Computed values

WMoTe2S2, sheet
functional: DFT-PBEsol
remark: doubtful: it includes the strain energy of another functional's geometry
energy of mixing from WMoS4 and WMoTe4 as such sheets: 9.213 meV/atom